Computed values

a (001)-oriented cristobalite-type GeO2 surface (P41212) (thickness t = 9.1 Å) was studied in PW91, where its electron affinity equals 6.25 eV.
monoclinic PdLi3Pt6 (Pm) was studied in GGA-PBEsol, where its heat of formation equals -0.35 eV atom⁻¹.